First-principles data

Crystal & Space group & Case & Functional & Remark & Result \\
\hline
NiV$_2$O$_6$(010) & Amm2 & d$_{slab}$ = 8.0 Å & HSE & - & surface energy 0.51 J/m² \\
Os$_3$As$_2$ & P$\bar{3}$m1 & - & r²SCAN & - & density of states within about 0.4 eV of the Fermi level 0.660 states/eV per atom \\
TaSn$_3$S$_8$ & P$\bar{3}$m1 & - & LDA & - & density of states within about 0.4 eV of the Fermi level 0.196 states/eV per atom \\
CaZn$_2$GaAl(100) & Imm2 & d$_{slab}$ = 8.1 Å & r²SCAN & - & work function 3.93 eV \\
CdCa$_4$O$_5$ & C2/m & - & PBEsol+D3 & doubtful: it includes the strain energy of another functional's geometry & formation energy -2.85 eV per atom \\
V4Al5 & I4/mmm & Mn substituting for V, 1 in 12 & GGA-PBEsol & - & density of states within about 0.4 eV of the Fermi level 0.749 states/eV per atom; spin polarisation near the Fermi level 2.59 %; net spin moment of the cell 2.603 μB; largest spin moment on one atom 2.381 μB \\
Sc$_6$NiGa$_5$ & Cmmm & - & r²SCAN & - & density of states within about 0.4 eV of the Fermi level 0.599 states/eV per atom \\
Sc$_2$Nb$_3$C$_4$ & C2/m & - & GGA-PBEsol & - & computed band gap 0.00 eV \\
V$_9$Cu(010) & Cmmm & d$_{slab}$ = 4.0 Å & r2SCAN+rVV10 & - & work function 4.55 eV \\
Ni$_6$CuAgAl$_4$ & I4/mmm & - & LDA & - & formation energy -0.45 eV per atom \\
Nb$_3$Mo$_5$ & Im$\bar{3}$m & tin dopant on a niobium site (SnNb), 1-in-12 replacement & r²SCAN & - & lattice constant a 6.412 Å; mean distance from the doped site to its 8 nearest neighbours 2.827 Å; change in volume per atom 0.518 % \\
Al5PSb4 & Imm2 & neutral Sb-on-Al antisite (next to 2 P and 2 Sb), 70-atom cell, from the pure elements & HSE & doubtful: it includes the strain energy of another functional's geometry & formation energy 1.57 eV \\
Cr$_3$Rh$_4$ & C2/m & - & WC & doubtful: it includes the strain energy of another functional's geometry & formation energy -0.01 eV per atom \\
Bi2Te3-type In$_2$Te$_3$ & R$\bar{3}$m & selenium dopant on a tellurium site (SeTe) (6-fold site), 1-in-21 replacement & SG4 & - & density of states within about 0.4 eV of the Fermi level 0.368 states/eV per atom \\
tugtupite (Na$_4$BeAlSi$_4$O$_{12}$Cl) & - & cadmium dopant on a sodium site (CdNa), 1-in-8 replacement & r2SCAN+D3(BJ) & - & net spin moment of the cell 1 μB; largest spin moment on one atom 0.241 μB \\
NbNiGe & I4/mmm & Ga substituting for Ge, 1 in 10 & r2SCAN+SOC & - & density of states within about 0.4 eV of the Fermi level 0.622 states/eV per atom \\